Simulation summary

compound; case; theory; remark; result
elementary step SiI3CH3* + * → SiI2CH3* + I* on tetragonal MoSi2(112) with Si termination; -; optB88-vdW//rev-vdW-DF2; not checked against measurements; ΔE_rxn (species adsorbed separately) -1.49 eV
otherwise H-terminated Si(110); "reaction AsH2* + H* → AsH* + H2(g) (elimination from an adsorbed fragment; the group's H leaves with the other site's H) at two bonded surface atoms (Si-AsH2 and Si-H), slab area 1.25 nm² per cell"; r2SCAN+rVV10; not checked against measurements; reaction energy (to the separated products, at the best site found) 1.36 eV